Task: estimate the PW91 result for a 2D slab of Mo3Se5S (+0.75% biaxial strain in its plane) (remark: doubtful).
Answer: VBM depth below vacuum 5.61 eV

Task: estimate the DFT (LDA) result for a 2D slab of MgY2H8.
Answer: VBM depth below vacuum 6.85 eV

Q: What does WC give for a 2D slab of WSSe (remark: doubtful)?
A: The VBM depth below vacuum is 5.04 eV.

Q: What does DFT-PBE give for a 2D slab of HfSe2 (+4% biaxial strain in its plane)?
A: The VBM depth below vacuum is 5.89 eV.

Q: What does DFT-PBEsol give for a 2D slab of GeBiSbS4 (+2% biaxial strain in its plane) (remark: doubtful)?
A: The VBM depth below vacuum is 5.86 eV.

Task: estimate the HSE06@PBE result for a 2D slab of H4MgCdO4 (+2% biaxial strain in its plane).
Answer: VBM depth below vacuum 5.64 eV

Task: estimate the PBE0@PBE result for a 2D slab of Sn2PtSSe5 (+1.5% biaxial strain in its plane) (remark: doubtful).
Answer: VBM depth below vacuum 6.71 eV

Q: What does DFT-PBE give for a 2D slab of GeBiSbTe4 (remark: doubtful)?
A: The VBM depth below vacuum is 4.53 eV.

Q: What does DFT-r2SCAN give for a 2D slab of ordered GeSe0.5Te0.5 (+2% biaxial strain in its plane)?
A: The VBM depth below vacuum is 4.60 eV.

Task: estimate the DFT-PBEsol result for a sheet of SnPbSSe (remark: doubtful).
Answer: VBM depth below vacuum 3.75 eV

Task: estimate the DFT-PBEsol result for a sheet of WO2.
Answer: VBM depth below vacuum 6.34 eV

Task: estimate the DFT-PBEsol result for a 2D slab of BiSbSe3 (+2.4% biaxial strain in its plane).
Answer: VBM depth below vacuum 5.90 eV

Q: What does DFT-PBEsol give for a 2D slab of ordered ZrSe1.5S0.5 (on the lattice of Pt2Se3S)?
A: The VBM depth below vacuum is 5.51 eV.

Task: estimate the DFT-HSE06 result for a 2D slab of ordered W0.5Mo0.5Te2.
Answer: VBM depth below vacuum 5.11 eV

Q: What does DFT-PBEsol give for a 2D slab of MoS3?
A: The VBM depth below vacuum is 6.51 eV.

Q: What does DFT-HSE06 give for a 2D slab of In3GaSe3S (-1.5% biaxial strain in its plane) (remark: doubtful)?
A: The VBM depth below vacuum is 6.51 eV.